SrSnN2 (R-3m) by r2SCAN+rVV10 → magnetization M 0.00 μB per atom
NbGe5 (I4/mcm) by r2SCAN → magnetization M 0.00 μB per atom
TiNi2SiO6 (P6322) by r2SCAN+U → magnetization M 0.00 μB per atom
Ba2C2O6 (C2/m) by r2SCAN → magnetization M 0.00 μB per atom
Na2ZrS3 (C2/m) by HSE06 → magnetization M 0.00 μB per atom
BaIn2ZrSe6 (Pnma) by r2SCAN → magnetization M 0.00 μB per atom
TaVGe2 (Pnnm) by r2SCAN → magnetization M 0.10 μB per atom
SbSe (P-3m1) by r2SCAN+D4 → magnetization M 0.00 μB per atom
LaLi6As3 (R3m) by r2SCANh → magnetization M 0.00 μB per atom
niobium trifluoride (I4/m) by r2SCAN → magnetization M 0.00 μB per atom
germanium(IV) nitride (Pnma) by r2SCAN → magnetization M 0.00 μB per atom
TiNi3Te5 (P63mc) by r2SCAN+rVV10 (remark: the magnetic order is undecided) → magnetization M 0.00 μB per atom
Al2GeS (I-42d) by r2SCAN+rVV10 → magnetization M 0.00 μB per atom
Mg3La2Ge3 (P63/mmc) by r2SCAN → magnetization M 0.00 μB per atom
Sn2CoO2F3 (Pc) by r2SCAN+U+rVV10 → magnetization M 0.00 μB per atom
AlAuSi2 (P21/m) by r2SCAN → magnetization M 0.00 μB per atom
Rh6TaSb (Pmma) by r2SCAN → magnetization M 0.00 μB per atom
MoSc3O6 (Ia-3) by r2SCAN+U → magnetization M 0.00 μB per atom
Mn2TiGe (Fm-3m) by r2SCAN+rVV10 → magnetization M 1.18 μB per atom
AgHf2BO6 (P-1) by r2SCAN → magnetization M 0.00 μB per atom
In3GdO6 (Ia-3) by r2SCAN (remark: the magnetic order is undecided) → magnetization M 0.70 μB per atom
SiAs2Se5 (P-1) by r2SCAN+rVV10 → magnetization M 0.00 μB per atom
CuFe2Hf5 (P63/mmc) by r2SCAN (remark: the magnetic order is undecided) → magnetization M 0.00 μB per atom
BaIn2O4 (Fd-3m) by r2SCAN → magnetization M 0.00 μB per atom